gaseous SnCl4(PH3)⁻, doublet, in loosely held pieces, anion of: tetrachloro(phosphine)tin / ωB97X-D3(BJ) / net atomic charge of tin in the Hirshfeld scheme 0.34 e / algebraically smallest Hirshfeld charge of an individual chlorine atom -0.36 e / max. Hirshfeld charge on one Cl atom -0.30 e / Hirshfeld ρ_s(Sn) 0.40 / lowest Hirshfeld spin population on a single Cl atom 0.08 / maximum Hirshfeld N_α − N_β on one Cl atom 0.22